PdSi (palladium monosilicide) in P213 by r2SCAN+rVV10 → DOS within ~0.2 eV of EF 0.300 states/eV per atom
TaMoSe3Te in P3m1 by GGA-PBE → DOS within ~0.2 eV of EF 0.631 states/eV per atom